compound  symmetry  theory  remark  result
LiYPtPb  F-43m  MS2  -  harmonic mean of the directional hole effective masses 0.211 m₀
BiInS6Sb2  R3m  DFT (LDA)  doubtful: the gap is so narrow that the bands may be inverted  harmonic mean of the directional hole effective masses 0.407 m₀
K2MgZnAs2  P-4m2  LDA+SOC  doubtful  harmonic mean of the directional hole effective masses 0.462 m₀
S4SiTi  I41/amd  DFT (r2SCAN)  -  harmonic mean of the directional hole effective masses 0.984 m₀; highest Γ-point phonon frequency of the simulation cell 592.9 1/cm
CuNa5Sb2  R-3m  DFT (LDA)  -  harmonic mean of the directional hole effective masses 0.404 m₀
In4S2SeTe  R3m  r2SCAN+D3(BJ)  -  harmonic mean of the directional hole effective masses 0.347 m₀
Br3ClCsGeRb  I4mm  HISS  -  harmonic mean of the directional hole effective masses 0.179 m₀; highest Γ-point phonon frequency of the simulation cell 166.2 1/cm
InLi2Se4Y  P2/m  DFT (r2SCAN)  -  harmonic mean of the directional hole effective masses 0.578 m₀
Be5CdTe6  P31m  r2SCAN+D3(BJ)-ATM+SOC  -  harmonic mean of the directional hole effective masses 0.309 m₀
F4FrK3  Cmmm  r2SCAN+SOC  doubtful  harmonic mean of the directional hole effective masses 2.737 m₀
C2N2S2Zn  P21/c  PBEsol+D3(BJ)+U  doubtful  harmonic mean of the directional hole effective masses 3.004 m₀
In2GaAl3Se3S3  P31m  r2SCAN+D3(BJ)  -  harmonic mean of the directional hole effective masses 0.503 m₀; highest Γ-point phonon frequency of the simulation cell 406.9 1/cm; ΔH_mix relative to GaAlSeS (P3m1) and InAlSeS (P3m1) 2.762 meV/atom
Ba2HfS2Te2  I4/mmm  MGGAC  -  harmonic mean of the directional hole effective masses 0.396 m₀
Cd2SeTe2Zn  Cmc21  HISS  -  harmonic mean of the directional hole effective masses 0.312 m₀
GeAlSbSe  P3m1  rVV10  -  harmonic mean of the directional hole effective masses 0.218 m₀; isotropic shear modulus μ (Hill approximation) 16.70 GPa; E_VRH 42.22 GPa; elastic constant C11 82.89 GPa; elastic constant C12 20.70 GPa
BrCl2Rb3  P-3m1  mTASK  doubtful  harmonic mean of the directional hole effective masses 4.739 m₀
Al4CdMgO8  F-43m  vdW-DF2  doubtful  harmonic mean of the directional hole effective masses 1.056 m₀
AgInSe4Si  I-4  DFT-PBEsol  -  harmonic mean of the directional hole effective masses 0.353 m₀; isotropic shear modulus μ (Hill approximation) 19.18 GPa; E_VRH 48.68 GPa; elastic constant C11 52.09 GPa; elastic constant C12 27.54 GPa
Sn2Ge2STe3  R3m  DFT (LDA)  -  harmonic mean of the directional hole effective masses 0.389 m₀
Be4Mg3Se2Te5  R3m  DFT (r2SCAN)  -  harmonic mean of the directional hole effective masses 0.498 m₀
CdCsLiO2  C2/m  r2SCAN+rVV10  -  harmonic mean of the directional hole effective masses 1.633 m₀
O4Sn3Zn  Pmm2  TASK  -  harmonic mean of the directional hole effective masses 0.592 m₀
Ba2Cl6Sr  P-62m  EV93  -  harmonic mean of the directional hole effective masses 1.466 m₀
As2Mg4PRb  P4/mmm  optPBE-vdW  -  harmonic mean of the directional hole effective masses 0.751 m₀; isotropic shear modulus μ (Hill approximation) 17.71 GPa; E_VRH 44.28 GPa; elastic constant C11 83.80 GPa; elastic constant C12 14.07 GPa
AsBa4BiSb2Zn2  Pm  DFT (r2SCAN)  doubtful  harmonic mean of the directional hole effective masses 0.364 m₀
Cd5SSe2Te2  P1  BEEF-vdW  -  harmonic mean of the directional hole effective masses 0.176 m₀; ΔH_mix relative to Cd5STe4 (I-4) and Cd5SSe4 (I-4) 5.535 meV/atom
CdHg2SnTe4  I-4  rev-vdW-DF2  -  harmonic mean of the directional hole effective masses 0.670 m₀
CaO6Ta2  C2/m  vdW-DF2  doubtful  harmonic mean of the directional hole effective masses 1.702 m₀
BrC2NO  P-1  DFT (LDA)  doubtful  harmonic mean of the directional hole effective masses 3.247 m₀
Na3S2Se2Ta  Fmm2  DFT (r2SCAN)  doubtful  harmonic mean of the directional hole effective masses 8.565 m₀
C3Sr2  Pnnm  DFT-PBEsol  doubtful  harmonic mean of the directional hole effective masses 1.508 m₀
Mg5S2SeTe2  R3m  rMS-RPBEl  -  harmonic mean of the directional hole effective masses 0.544 m₀